DFT (LDA) run on Ni6Rh3TaV2 (space group C2/m, monoclinic), +1.5% (100) biaxial strain finished: DOS near E_F (about ±0.4 eV) = 0.956 states/eV per atom
N12 run on PPt8Sc2 (space group P4/mmm, tetragonal) finished: DOS near E_F (about ±0.4 eV) = 0.390 states/eV per atom